{"compound": "isolated system of one neutral copper atom and one neutral technetium atom", "system": "lowest electronic state found", "method": "scalar-relativistic r2SCAN", "energy of the second-lowest electron configuration found relative to the lowest at r = 1.3 Å [eV]": 0.09, "energy of the second-lowest electron configuration found relative to the lowest at r = 1.4 Å [eV]": 0.10, "energy of the second-lowest electron configuration found relative to the lowest at r = 1.5 Å [eV]": 0.06, "energy of the second-lowest electron configuration found relative to the lowest at r = 1.6 Å [eV]": 0.16, "energy of the second-lowest electron configuration found relative to the lowest at r = 1.8 Å [eV]": 0.18, "energy of the second-lowest electron configuration found relative to the lowest at r = 2.2 Å [eV]": 0.13}